Within MACE-MPA-0 (machine-learned potential), Sn3ZrO (Pm-3m) is found to have a volume per atom of 21 A^3/atom.